Calculated properties

Crystal	Symmetry	Case	Theory	Result
BiS6Sn3	P21/m	119Sn Mössbauer spectroscopy	r²SCAN+rVV10	average Mössbauer isomer shift (IS) referenced to CaSnO3 or SnO2 2.42 mm/s
CaRhSn2	Cmcm	-	r2SCAN	C44 44.2 GPa; C55 67.8 GPa; C66 34.9 GPa
Ge2IrNi	Pmn21	-	r2SCAN	orbital-resolved DOS at EF for Ni 3d (eV⁻¹ per Ni atom) 0.14; orbital-resolved DOS at EF for Ir 5d (eV⁻¹ per Ir atom) 0.19; orbital-resolved DOS at EF for Ge 4s (eV⁻¹ per Ge atom) 0.021; orbital-resolved DOS at EF for Ge 4p (eV⁻¹ per Ge atom) 0.11
F9FrZn3	P6/mmm	-	r2SCAN	Bader partial charge averaged over Fr sites 0.96 e; Bader partial charge averaged over Zn sites 1.71 e; Bader partial charge averaged over F sites -0.68 e
Ga2Ir4MgNi	P4/mmm	-	r2SCAN	product of resistivity and electron mean free path along the least favourable axis 19.2 ×10⁻¹⁶ Ω m²; transport spin polarization Pt 54 %
CoEuOSe	P63mc	-	HSE06	theoretical smallest direct band-gap energy Eg,dir 0.79 eV
Ga3NiRu2Zr3	P-62m	-	r2SCAN	Fermi-level density of states 0.63 per eV per atom
Ba2S6VZr	Fm-3m	-	r2SCAN	solar energy absorption of an opaque layer 69 %; visible light transmittance of a 10 nm film 50 %; mean imaginary dielectric constant ε₂ due to interband transitions at wavelengths of 800 to 2500 nm 6.7
Al3IrLa2	R-3m	-	r2SCAN	V/N 20.7 Å³/atom
C22H26Br2N2O2	P-1	-	r²SCAN+rVV10	V/N 9.3 Å³/atom
B11 AgTi	-	-	r2SCAN	bare plasma frequency ωpl 3.70 eV; RMS Fermi velocity 3.95 ×10⁵ m/s; electrical resistivity times electron MFP 14.8 ×10⁻¹⁶ Ω m²; min. plasma freq. 3.03 eV; Drude plasma energy (maximum over directions) 3.99 eV; ρλ product along the best axis 12.9 ×10⁻¹⁶ Ω m²
Cl4GaK2Tl	P2/m	-	r²SCAN+rVV10	E_form -1.60 eV atom⁻¹